First-principles data

Sr4Pd5Zn3 (P-6m2), Hg dopant on a Zn site (site 2 of 2), 1/9 substitution; DFT-PBEsol; substitution energy: -0.18 eV
Rb2CuAuCl2Br4 (I4/mmm), S dopant on a Br site, 1/12 substitution; hybrid DFT (HSE06); substitution energy: 1.87 eV
ZrSi2 (C2/c), Pb substituting for Si (next to 4 Si and 4 Zr), 1 in 20; OFR2 (remark: doubtful: it includes the strain energy of another functional's geometry); substitution energy: 1.41 eV
TiAgZn6 (P4/mmm), Zr dopant on a Ti site, 1/4 substitution; PET-MAD-S 1.6 (machine-learned potential); substitution energy: -0.28 eV
Sn5Ge6Si5 (P1), Al substituting for Ge (site 5 of 6), 1 in 12; TM (remark: doubtful: it includes the strain energy of another functional's geometry); substitution energy: 0.21 eV
Al3B2As5 (I-4m2), Ga dopant on a B site, 1/10 substitution; DFT (r2SCAN); substitution energy: -1.49 eV
m-zirconia, Mn dopant on a Zr site, 1/8 substitution; DFT-PBEsol; substitution energy: 6.43 eV
MgY2HfO6 (P2_1/c), N dopant on an O site (site 3 of 3), 1/24 substitution; DFT (r2SCAN); substitution energy: 5.63 eV
ordered Sn0.5Ge0.4375Si0.0625 (P1), As dopant on a Sn site (site 3 of 8), 1/16 substitution; DFT (r2SCAN); substitution energy: 0.49 eV
AlB2-type magnesium diboride, F dopant on a B site, 1/48 substitution; DFT (r2SCAN); substitution energy: -1.62 eV
Au3Ag2In3 (C2/m), Pb dopant on an In site (next to 4 Ag and 6 Au), 1/9 substitution; MS-B86bl (remark: doubtful: it includes the strain energy of another functional's geometry); substitution energy: 0.58 eV
HfTi5N5 (P-1), O dopant on a N site (site 1 of 3), 1/15 substitution; DFT-PBEsol; substitution energy: -1.53 eV
Ba3UAgS6 (R-3c), Pa substituting for U, 1 in 4; DFT-PBEsol; substitution energy: -1.17 eV
Ti4RuNi3Si4 (Pm), Sb dopant on a Si site (site 4 of 4), 1/8 substitution; DFT-PBEsol; substitution energy: 1.22 eV
Cu3AsS4 (P-43m), Bi dopant on an As site, 1/4 substitution; DFT (r2SCAN); substitution energy: -0.14 eV
Ga6P2As3Sb (Pmm2), Cd substituting for Ga (site 1 of 4), 1 in 12; DFT-PBEsol (remark: doubtful); substitution energy: 0.95 eV
ScCoIn5 (P4/mmm), Cu dopant on a Co site, 1/4 substitution; DFT-PBEsol (remark: doubtful); substitution energy: 0.47 eV
L12 FePd3 (Pm-3m), Ir dopant on a Fe site, 1/8 substitution; DFT (r2SCAN); substitution energy: 1.34 eV
AlB2-type tantalum diboride, O dopant on a B site, 1/16 substitution; hybrid DFT (HSE06) (remark: doubtful); substitution energy: 1.07 eV
V6AlSn (Pm-3), Ga dopant on an Al site, 1/4 substitution; PET-OMat-S (machine-learned potential); substitution energy: -0.07 eV
Cd4Zn2S3Te3 (P1), Bi dopant on a Cd site (site 3 of 4), 1/8 substitution; DFT (r2SCAN); substitution energy: 2.26 eV
Sb2AsS2 (C2/m), Si dopant on an As site, 1/6 substitution; SOGGA (remark: doubtful: it includes the strain energy of another functional's geometry); substitution energy: 0.88 eV
Al7P2AsSb4 (R3m), Ge dopant on a Sb site (site 1 of 4), 1/16 substitution; DFT-PBEsol; substitution energy: 0.50 eV
Ca3Zn8In3 (C2/m), Ga dopant on an In site (8-fold site), 1/6 substitution; PET-MAD-S 1.6 (machine-learned potential); substitution energy: 0.04 eV